When an O atom (neighbours Ga at 1.79 Å (which has 3 O), In at 2.08 Å (5 O), In at 2.21 Å (6 O); 2.58 Å from the defect) at an O vacancy (charge +1; the missing O was bonded to 1 In, 1 Ga and 1 Zn; nearest metals Ga at 1.8 Å, In at 2.1 Å, Zn at 2.7 Å, Zn at 3.0 Å and Ga at 3.4 Å) in amorphous form of InGaZnO4 is calculated with LAK on r2SCAN geometries (remark: a learned potential made the glass; this form is never the stable one in HSE06), the s-orbital spin population in the atom's PAW sphere is 0.008 electrons and the p-orbital spin population in the atom's PAW sphere is 0.086 electrons.